Calculated properties

1. L10 MnGa [P4/mmm], (101) surface: the study of adsorption in BEEF-vdW (on RPBE's structures) σ(E$_{ads}$) of COOH from the BEEF-vdW ensemble 0.22 eV, BEEF-vdW error estimate for the adsorption energy of COOH relative to that of HCOO 0.22 eV, σ(E$_{ads}$) of HCOO from the BEEF-vdW ensemble 0.27 eV